Compound & Case & Theory & Remark & Result \\
\hline
interstitial O near the interface of HfO2/SiO2 on Si(110) & 0.7 Å into the amorphous SiO2 from interface 1, the upper (110) face of Si against SiO2, bonded to 2 Si at charge 0, bonded to 2 Si at charge -2, Fermi level at the VBM of Si, against O2 molecules & HISS & one site in one model; its rebonding leaves an atom further out short of a bond; its depth differs with its charge; not checked against measurements & formation energy (charge -1) 0.35 eV; formation energy (charge -2) 1.73 eV \\
a-InGaZnO (In:Ga:Zn = 3:1:1) & O atom (bonded to 3 In; 2.78 Å from the defect) at interstitial H (charge -1; as a hydroxyl; nearest metals Ga at 2.5 Å, In at 2.6 Å, In at 2.6 Å, Ga at 2.6 Å and In at 3.1 Å) & LAK on r2SCAN geometries & such values missed their lab check; a learned potential made the glass; metals trap two of the electrons, and in HSE06 such forms are almost never as stable as charge +1 & quadrupole coupling C_Q of ¹⁷O 3.27 MHz \\
a-InGaZnO (In:Ga:Zn = 1:3:2) & O atom (bonded to 2 In and 2 Ga; 2.97 Å from the defect) (the lower in coupling of 2 such) at interstitial H (charge -1; as a hydroxyl; nearest metals Zn at 2.7 Å, Ga at 2.7 Å, Ga at 2.9 Å, In at 2.9 Å and Ga at 3.2 Å) & r2SCAN & such values missed their lab check; a learned potential made the glass; metals trap two of the electrons, and in HSE06 such forms are almost never as stable as charge +1 & quadrupole coupling C_Q of ¹⁷O -1.25 MHz; field-gradient asymmetry η 0.74 \\
amorphous ternary oxide containing indium and gallium in a mole ratio of 2 to 1 & Ga atom (bonded to 4 O at 1.80 to 1.97 Å), defect-free, quenched sample 5 & LAK on r2SCAN geometries & such values missed their lab check; a learned potential made the glass & quadrupole coupling C_Q of ⁷¹Ga 30.9 MHz \\
ZnF2(110) & reaction Zn* + PEt3(g) → Zn(PEt3)* at a top Zn atom (originally bonded to 5 F), 1.65 nm² cell & HSE06-D3(BJ)//r2SCAN+rVV10 & not checked against measurements & reaction energy of the ligand's uptake -2.09 eV \\
(101) surface of α-cristobalite SiO2 with 4.9 Q³ silanols/nm² & band of the antisymmetric C-H stretch of CH3 bonded to C (2 modes per cell) at the reacting site after the step O-SiMe3* + ZnEt2 → O-ZnEt* + SiMe3Et (earlier: SiMe3(NMe2) binds at O-H and loses NMe2 as HNMe2), 1.6 nm² cell & PBEsol & not checked against measurements; the product may have lower forms & infrared intensity (per cell, field normal to the surface) 11 km/mol \\
H interstitial near the a-SiO2/β-Ga2O3(010) interface & 3.4 Å into the amorphous SiO2 from interface 1, bonded to 1 O at charge +1, bonded to 1 Si at charge -1 & HSE06 & one site in one model; this method missed its lab check & isotropic H-1 hyperfine coupling of the atom with the most spin (charge state 0) 1453.3 MHz \\
bare amorphous Al2O3 & one impact of a neutral 35 eV Ar atom, incident along the normal, aimed at a point 0.1 Å from the highest atom, which is O, on a line that passes 0.10 Å from O at the top and 1.49 Å from Al 0.5 Å below the top, slab at 0 K, depths below the host's highest atom, negative above it & r2SCAN molecular dynamics & the total energy wasn't well conserved; one trajectory, not a mean; a learned potential made the glass & kinetic energy of the slab (at 1 fs) 0.00 eV; kinetic energy of the slab (at 6 fs) 0.00 eV; kinetic energy of the slab (at 11 fs) 0.06 eV; kinetic energy of the slab (at 17.2 fs) 3.45 eV; kinetic energy of the slab (at 19.5 fs) 7.42 eV; kinetic energy of the slab (at 25.8 fs) 19.34 eV \\
V adatom on Ni(100) & - & r2SCAN+rVV10 & this method missed its lab check on metal adatoms; functionals disagree on its spin & adsorption energy from the free atom (negative if bound) -4.314 eV \\
CHCHCC on Al/Ru-terminated RuAl(110) & - & RPBE//rev-vdW-DF2 & the same calculation in rev-vdW-DF2 missed its lab check & formation energy (against CH4(g) and H2(g)) 5.82 eV \\
W diffusion along the Σ5 (001) twist GB in fcc Rh & - & r2SCAN & this method missed its lab check & migration barrier of the pair of substitutional W and a vacancy on Rh sites (along [310]) 1.04 eV; migration barrier of the pair of substitutional W and a vacancy on Rh sites (along [-130]) 1.00 eV; migration barrier of the W interstitial or interstitialcy (along [310]) 1.00 eV; migration barrier of the W interstitial or interstitialcy (along [-130]) 1.02 eV \\
aqueous cleavage of the Si-O bond of SiF3-OAl(OH)3⁻ (a cluster model of a silicate of Al) by water & 3 further explicit waters, in pure water, an alternative to the lowest path found, associative path & ωB97M-V/C-PCM//B3LYP-D4 & this method missed its lab check; the metal has fewer neighbors than in many solids, so may react far more easily than its film; the metal may hold too few waters; forms with a further bridge, which can be much lower, were left out & Gibbs energy barrier at 25 °C (largest rise from the reactants or any minimum reached first) 48.9 kJ/mol \\